Computed values

[r²SCAN] tetragonal MgHf4N5 (I4/m, tetragonal): ħω_p = 6.21 eV, root mean square (RMS) electron velocity on the Fermi surface = 9.68 ×10⁵ m/s, interconnect figure of merit ρλ = 12.5 ×10⁻¹⁶ Ω m², minimum plasma frequency = 5.27 eV, plasma frequency along the direction where it is highest = 7.76 eV, ρλ product along the best axis = 8.15 ×10⁻¹⁶ Ω m²
[r2SCAN+rVV10] orthorhombic Y2InSe (Cmcm, orthorhombic): ε_2 at 0.5 eV excluding the intraband (Drude) term = 37, ε_2 at 0.75 eV excluding the intraband (Drude) term = 34, ε_2 at 1 eV excluding the intraband (Drude) term = 26, ε_2 at 1.25 eV excluding the intraband (Drude) term = 19, ε_2 at 1.5 eV excluding the intraband (Drude) term = 11, ε_2 at 2 eV excluding the intraband (Drude) term = 9.6
[r2SCAN+SOC] SrCuSbOSe2 (P21/m): valence-band spin splitting Δ_v = 0.00 meV, valence-band spin-splitting coefficient α = 0.00 eV Å, conduction-band spin splitting Δ_c = 0.00 meV, conduction-band spin-splitting coefficient α = 0.00 eV Å
[r²SCAN] Ni7B3 (P63mc): density of states at the Fermi level = 0.48 per eV per atom